DFT results

compound & symmetry & system & theory & remark & result \\
\hline
monoclinic ZrO2 & P21/c & Sb on Zr's site, charge -1, atom: O with 3 Zr at 2.12 to 2.20 Å and 1 Sb at 2.60 Å, 2.6 Å from the defect & r²SCAN & - & ground-state partial charge on oxygen from Bader analysis -1.33 e; defect-induced change in the Bader charge on oxygen 0.03 e \\
gaseous CF3C≡CF & - & name: tetrafluoropropyne & B2GP-PLYP-D3(BJ)//ωB97X-D3(BJ) & not checked against measurements & anion VDE 2.42 eV \\
reaction Al(CH3)2(Cp)* → Al(CH3)(Cp)* + CH3* on Al-terminated θ-CuAl2(001) & - & - & rev-vdW-DF2 & - & transition-state Al–C bond length for the bond being broken 2.77 Å; magnitude of the TS imaginary frequency with the slab atoms held fixed 44 cm-1; ΔE_ZPE‡ for the forward reaction -0.03 eV \\
second transition state in the aqueous cleavage of the Si-O bond of Si(NH2)(OH)2-OSiH3 (a cluster model of silicon oxynitride) by acid hydrolysis with H3O⁺ & - & 3 further explicit waters, etchant at 1 mol/L, associative path; at this point: H transfer & B3LYP-D4/C-PCM & - & internuclear distance of the scissile Si–O bond to the leaving group 1.647 Å; imaginary frequency magnitude 421 cm-1 \\
FeI(CO) → Fe(CO) + I (gas phase) & - & - & ωB97M-V//ωB97X-D3(BJ) & not checked against measurements; a ground state's spin is unsure & 0 K bond dissociation energy 3.73 eV \\
glassy InGaZnO4 & - & In atom (bonded to 6 O; 3.33 Å from the defect) at interstitial H (charge +1; as a hydroxyl; nearest metals In at 2.6 Å, In at 2.6 Å, In at 2.8 Å, Ga at 3.3 Å and In at 3.3 Å) & r²SCAN & such values missed their lab check, which had only other elements; a learned potential made the glass & indium-115 quadrupolar coupling C_Q -206 MHz; ηQ 0.65 \\
amorphous In-Ga oxide (In:Ga = 1:5) & - & O atom (bonded to 2 In and 2 Ga; 2.47 Å from the defect) at interstitial H (charge -1; as H on metal; nearest metals Ga at 1.6 Å, Ga at 2.0 Å, Ga at 2.4 Å, In at 3.1 Å and Ga at 3.2 Å) & LAK on r2SCAN geometries & such values missed their lab check; a learned potential made the glass; usually not the lowest form at this charge & ¹⁷O C_Q -2.67 MHz \\
bare Si(001)-(2×1) surface, biaxial strain +3.0% & - & reaction PH3(g) → PH2* + H* (dissociative adsorption) at the two atoms of one dimer (bare Si and bare Si), A = 2.51 nm² per surface cell & RPBE//r2SCAN+rVV10 & r2SCAN+rVV10 missed its lab check on barriers & activation barrier relative to the adsorbed state 0.60 eV; ΔETS with reactants at infinite separation as reference -0.14 eV; activation energy for the back reaction 1.70 eV \\
cubic diamond (C) & - & point defect N_i, 1 × 10²⁰ cm⁻³ neutral defects, each with 1 unpaired spin & PBEsol (partly with r2SCAN force constants) + T-matrix and Boltzmann transport & the same calculation in r2SCAN missed its lab check; leaves out scattering by the defect's spin or reorientation; from a small supercell, whose images affect the defect strongly & lattice contribution to the thermal conductivity at 200 K 1780 W m-1 K-1; lattice contribution to the thermal conductivity at 400 K 632 W m-1 K-1; lattice contribution to the thermal conductivity at 600 K 489 W m-1 K-1 \\
Si2ON2 & Cmc21, orthorhombic & point defect S_N & HSE06 & a further charge may be stable; this method missed its lab check & max. stable charge state q 1 e; lowest stable net charge -3 e \\
Ga2O3 & C2/m, monoclinic & beta gallium oxide type, a longest, b shortest, beta = 104 deg, stretched along [101] with all other strains free to relax & r²SCAN & - & ε_trans (⊥ load, ⊥ [010]) at ε_axial = +10.9% -3.5 %; ε_trans (⊥ load, ⊥ [010]) at ε_axial = +11.7% -3.5 %; ε_trans (⊥ load, ⊥ [010]) at ε_axial = +12.5% -3.4 % \\
amorphous SiO2 film surface with an areal OH density of 4.1/nm² & - & trimethoxy(phenyl)silane adsorbed, A = 1.45 nm² per cell & transition-state theory on HSE06-D3(BJ)//r2SCAN+rVV10 & not checked against measurements; one patch of a glass that a learned potential made; the slab has a lower form & Arrhenius activation energy of molecular desorption at 250 °C 1.52 eV; log10 k_des (k_des in s⁻¹) for desorption of the intact molecule at 150 °C 1.9; log10 k_des (k_des in s⁻¹) for desorption of the intact molecule at 250 °C 5.4; log10 k_des (k_des in s⁻¹) for desorption of the intact molecule at 350 °C 7.7; log10 k_des (k_des in s⁻¹) for desorption of the intact molecule at 450 °C 9.4 \\
W_3/TiN(111)-Ti (clean surface, Ti-terminated) & - & most favorable adsorption geometry found, cluster unreacted with the surface & r2SCAN+rVV10 & this method missed its lab check; the slab's magnetism may be an artefact & ΔE per atom relative to bulk metal 1.88 eV; Eb/n relative to isolated gas-phase atoms (positive = bound) 6.47 eV \\
gaseous CBr3I & - & name: tribromoiodomethane & ωB97X-D3(BJ) & - & distance from the carbon centre to a ligand bromine atom 1.920 Å; distance between the carbon and iodine atoms 2.121 Å; ∠Br–C–Br 109 °; Br–C–I valence angle 110 ° \\
pristine Mo(110) & - & reaction Ru(tmm)(CO)3 → Ru(tmm)(CO)2* + CO* (Ru(tmm)(CO)3 = tricarbonyl(trimethylenemethane)ruthenium) at a full inhibitor layer of butylphosphonic acid (bound by BuPO3H2 → PC4H10O3* + ½ H2; 5.9 per nm²), A = 1.54 nm² per cell & rev-vdW-DF2//r2SCAN+rVV10 & not checked against measurements; a surface atom is drawn up, over an unknown barrier; from a constrained structure, not a true saddle; its electronic state is in doubt; the inhibitors move aside, over an unknown barrier & ΔE‡ relative to the separated reactants 10.27 eV; activation energy from the adsorbed state 10.54 eV; ΔETS = ETS(with inhibitor) − ETS(without inhibitor), best site on each surface 15.02 eV \\
acid hydrolysis of the Ta–N bond by aqueous H3O⁺ in the TaO(OH)2-NHTaO(OH)2 cluster model of an oxidized tantalum nitride surface & - & hydrolysis reaction, 3 additional explicit waters, etchant concentration 1 mol/L & r2SCAN-D4/SMD//B3LYP-D4 & this method missed its lab check; includes the metal's uptake of water; the metal may hold too few waters; forms with a further bridge, which can be much lower, were left out & Gibbs free energy of the reactant complex relative to the separated reactants at 25 °C -97.7 kJ mol⁻¹; activation free energy ΔG‡ for breaking the Ta-N bond at 25 °C (referenced to infinitely separated reactants) -57.7 kJ mol⁻¹; free energy of the product complex with respect to the isolated reactants at 25 °C -120.0 kJ mol⁻¹ \\